First-principles data

- low-density amorphous InGaZnO<sub>4</sub> (4.75 g/cm³), O atom (bonded to 1 Ga and 1 Zn; to 1 In, 1 Ga and 1 Zn without the defect; 1.48 Å from the defect) at interstitial H (charge +1; as a hydroxyl; nearest metals Zn at 2.5 Å, In at 2.6 Å, Ga at 2.6 Å, Zn at 2.6 Å and Zn at 2.8 Å): r2SCAN meta-GGA (remark: not checked against measurements; a learned potential made the glass; includes a lasting rearrangement of the glass; without the cell's charged background, about 0.2 eV higher per unit of positive charge; with the core hole its sign may differ) initial-state O 1s binding-energy shift (relative to its element's mean in the defect-free film) -0.16 eV, initial-state O 1s binding-energy shift (relative to the same atom without the defect) -0.78 eV